Calculated properties

## Sr$_4$SeTe$_3$ in Cmmm
PET-OMat-S (machine-learned potential) results
volume per atom: 36.3 Å^3/atom